the reaction HCHO* → CH2* + O* on Ru(0001) precovered with 5.9 C2H5 per nm², 1.02 nm² cell by optB88-vdW//rev-vdW-DF2 (remark: not checked against measurements; the layer rearranges into a higher form than its reference, and a lower one may exist) → reaction energy at infinite separation of the adsorbed species -0.93 eV
the reaction Zn(C2H5)(acac)* → Zn(C2H5)* + acac* on Pt(111), acac: acetylacetonate by r²SCAN+rVV10//rev-vdW-DF2 (remark: this method puts whole depositions too far uphill; a bond is so stretched that an adsorbate may be little more than its pieces; a pose with a barely broken bond is lower) → reaction energy at infinite separation of the adsorbed species 0.72 eV
reaction Al(CH3CH(CH2)CH3)2* + ZrCpCl3* → Al(CH3CH(CH2)CH3)2Cl* + ZrCpCl2* on Al-terminated D023-ZrAl3(110) by r²SCAN+rVV10//rev-vdW-DF2 (remark: this method puts whole depositions too far uphill) → reaction energy at infinite separation of the adsorbed species -0.43 eV
F transfer from adsorbed SiF3N(CH3)2 to the Ni/Si-terminated NiSi(010) surface (unit cell with b < a < c) to give SiF2N(CH3)2* and F* by rev-vdW-DF2 (remark: not checked against measurements) → reaction energy at infinite separation of the adsorbed species -1.15 eV
otherwise bare Ge(111) (2×2) adatom surface, reaction Br* + H* → HBr(g) (recombinative desorption) at an adatom and the nearest rest atom (Ge-Br and Ge-H), A = 1.66 nm² per surface cell by r²SCAN+rVV10 (remark: not checked against measurements) → net reaction energy to the desorbed, separated products 1.64 eV
the reaction CH2C(CH)CH2* → CH2CCH* + CH2* on Hf/N-terminated HfN(100) by optB88-vdW//rev-vdW-DF2 (remark: not checked against measurements) → reaction energy at infinite separation of the adsorbed species 0.73 eV
MoSi2(110) surface step SiH2I2(a) → SiHI2(a) + H(a) (tetragonal phase, Mo/Si-terminated) by r²SCAN+rVV10//rev-vdW-DF2 (remark: not checked against measurements) → reaction energy at infinite separation of the adsorbed species 0.02 eV
Langmuir–Hinshelwood step HCOOH* + Cl* → HCOO* + HCl* on the (211) surface of Rh precovered with 5.6 Cl per nm², in-plane cell area 1.07 nm² by RPBE//rev-vdW-DF2 (remark: not checked against measurements) → reaction energy at infinite separation of the adsorbed species 0.60 eV
adsorbed CuI splitting into Cu* and I* on the Al-terminated θ-CuAl2 (001) facet precovered with 21.9 Cu per nm², in-plane cell area 1.46 nm² by RPBE//rev-vdW-DF2 (remark: this method puts whole depositions too far uphill; the surface itself rearranges; the layer rearranges into a lower form than its reference; an adsorbed state may be short-lived; it may split as it lands; the layer has a lower arrangement that the search missed; the layer is metastable; the products may have a lower form, or attract) → reaction energy at infinite separation of the adsorbed species 0.95 eV
elementary step HI_ad → H_ad + I_ad on the Ir(111) surface in the presence of 7.8 coadsorbed CO per nm², in-plane cell area 1.03 nm² by optB88-vdW//rev-vdW-DF2 (remark: not checked against measurements; the layer rearranges into a higher form than its reference, and a lower one may exist; an adsorbed state may be short-lived) → reaction energy at infinite separation of the adsorbed species -1.56 eV
CH3CCH2N(CH3)CH3(ads) → N(CH3)2(ads) + CH3CCH2(ads) on Ni2Al3(10-11) with Al termination by r²SCAN+rVV10//rev-vdW-DF2 (remark: not checked against measurements) → reaction energy at infinite separation of the adsorbed species -0.73 eV
SiH2I2* → SiH2I* + I* on Cl-precovered, Si-terminated TaSi2(10-12) (9.2 Cl/nm²), in-plane cell area 1.53 nm² by RPBE//rev-vdW-DF2 (remark: not checked against measurements; the surface itself rearranges; the layer rearranges into a lower form than its reference; it may split as it lands; the layer rearranges into a higher form than its reference, and a lower one may exist; the layer has a lower arrangement that the search missed; may include a further rebuilding of the surface; the layer is metastable) → reaction energy at infinite separation of the adsorbed species 2.47 eV
Langmuir–Hinshelwood step NH3* + F* → NH2* + HF* on the (321) surface of Mo precovered with 10.8 F per nm², in-plane cell area 1.11 nm² by r²SCAN+rVV10//rev-vdW-DF2 (remark: not checked against measurements) → reaction energy at infinite separation of the adsorbed species 0.60 eV
reaction Mo(NH3)Cp2* → Mo(NH2)Cp2* + H* on Mo/N-terminated β-Mo2N(001) by r²SCAN+rVV10//rev-vdW-DF2 (remark: this method puts whole depositions too far uphill; an adsorbate's ring lies on the surface, and has nearly left its metal) → reaction energy at infinite separation of the adsorbed species -0.65 eV
densified amorphous SiO2, reaction Si-O + H2 → Si-H + H-O of one molecule with one Si-O bond, mean over 3 typical bonds by r²SCAN on r²SCAN+rVV10 geometries (remark: the same calculation in r2SCAN+rVV10 missed its lab check on reaction energies; the glass is a bond-switching model) → energy of reaction from the separated gas molecule and glass, negative when energetically favored 1.98 eV
glassy SiO_x at x = 1.75 (Si40O70 structural model), reaction Si-Si + HBr → Si-Br + H-Si of one molecule with one Si-Si bond, breaking one 2.32 Å bond picked to give a low-energy transition state, where the target Si bonds to 3 O and 1 Si and the outgoing Si to 3 O and 1 Si, making angles of 104°, 114° and 115° with the bond being broken by rev-vdW-DF2 on r²SCAN+rVV10 geometries (remark: the same calculation in r2SCAN+rVV10 missed its lab check on reaction energies; the glass is a bond-switching model; other bonds change too) → energy of reaction from the separated gas molecule and glass, negative when energetically favored 0.22 eV
F/NH-terminated a-Si3N4 (4.3 F/nm², 4.3 NH/nm²), etch step ClF3(g) → ClF2 (on a further N) + F (on the site's own Si), with none of the surface's bonds parted (the first reaction of ClF3 near the Si-N back bond of (*N)SiF3; once the site has reacted with 2 HF), Si site with starting neighbours F 1.57 Å, F 1.58 Å, F 1.58 Å, N 1.67 Å, cell area 1.16 nm² by HSE06-D3(BJ)//r²SCAN+rVV10 (remark: not checked against measurements; its edge-sharing tetrahedra may be unusually reactive; one patch of a glass that a learned potential made; one site of one small amorphous model; the product is barely a minimum; the surface is metastable, as it has a lower form) → product energy relative to the separated reactants -0.84 eV
breakdown of SiClN(CH3)2 already adsorbed on Co/Si-terminated CoSi2(110) into N(CH3)2* and SiCl* by rev-vdW-DF2 (remark: not checked against measurements) → reaction energy at infinite separation of the adsorbed species -0.63 eV
F-terminated bixbyite In2O3(111) (3.4 F nm⁻²), ligand transfer F* + AlCl(CH3)2 → Cl* + AlF(CH3)2, which hands Cl to a top In atom (originally bonded to 3 O and 3 F), surface area of 1.78 nm² per cell by HSE06-D3(BJ)//r²SCAN+rVV10 (remark: not checked against measurements) → ΔEr from isolated reactants to desorbed products -0.72 eV, ΔE_rxn (separated reactants → adsorbed products, before desorption) -3.00 eV, reaction energy of the product desorption step 2.28 eV
reaction Ti(CH3CH(CH3)O)* → Ti(CH3C(CH3)O)* + H* on Si/Ti-terminated Ti5Si3(0001) by rev-vdW-DF2 (remark: this method puts whole depositions too far uphill; the program warned about an electronic state) → reaction energy at infinite separation of the adsorbed species -1.04 eV
the reaction Ru(dmbd)(CO)3* → Ru(CH3C(CH)C(CH2)CH3)(CO)3* + H* on Al/Ru-terminated RuAl(110), dmbd: 2,3-dimethylbutadiene by optB88-vdW//rev-vdW-DF2 (remark: this method puts whole depositions too far uphill) → reaction energy at infinite separation of the adsorbed species -0.98 eV
AlI2(a) → AlI(a) + I(a) on the Al-terminated (100) face of NiAl by r²SCAN+rVV10//rev-vdW-DF2 (remark: this method puts whole depositions too far uphill; an adsorbate has partly split) → reaction energy at infinite separation of the adsorbed species -0.73 eV
reaction Cu(CH3)* + H* → Cu* + CH4* on Al/Cu-terminated η2-CuAl(001) (axes b < c < a) by rev-vdW-DF2 (remark: this method puts whole depositions too far uphill) → reaction energy at infinite separation of the adsorbed species 0.17 eV